rhombohedral Si5CSn4 (space group R3m) (at 3 GPa) was studied in DFT (LDA), where its mean density of states in a window of roughly ±0.2 eV centred on EF equals 0.083 states/eV per atom.